| formula | space group | system | method | result |
|---|---|---|---|---|
| Mg3CdSe4 | P-43m | As substituting for Se, 1 in 16 | hybrid DFT (HSE06) | theoretical maximum bandgap in the neighbourhood of the Fermi energy 2.152 eV |
| Hf₂MoPt | P4/mmm | - | DFT (r2SCAN) | density of electronic states g(E) within roughly 0.4 eV on either side of the Fermi level 0.618 states/eV per atom |